Simulation summary

formula; system; theory; remark; O 1s binding energy shift in the initial-state approximation, relative to the O mean in the pristine film [eV]; O 1s binding energy shift in the initial-state approximation, relative to the same atom without the defect [eV]
amorphous InGaZnO4 of low density (4.75 g/cm³); "O atom (bonded to 2 Ga and 1 Zn; 2.78 Å from the defect) at interstitial H (charge +1; as a hydroxyl; nearest metals Zn at 2.4 Å, Ga at 2.5 Å, Ga at 2.6 Å, In at 2.8 Å and In at 3.0 Å)"; r2SCAN; "not checked against measurements; a learned potential made the glass; includes a lasting rearrangement of the glass; without the cell's charged background, about 0.2 eV higher per unit of positive charge; with the core hole its sign may differ"; 0.75; 0.19